Computed values

Task: estimate the DFT (r2SCAN) result for Au1 Ba5 O1 (space group C2/c, #15).
Answer: volume 52.4 Å^3/atom

Q: What does DFT (r2SCAN) give for Pd1 Rh1 Sn2 (space group Pmc21, #26)?
A: The volume is 19.0 Å^3/atom.

Task: estimate the r2SCAN+rVV10 result for Na2LiFeN2 (space group Ibam).
Answer: volume 15.8 Å^3/atom

Task: estimate the r2SCAN+U result for Ca1 Mg6 Ni1 O8 (space group P4/mmm, #123).
Answer: volume 9.9 Å^3/atom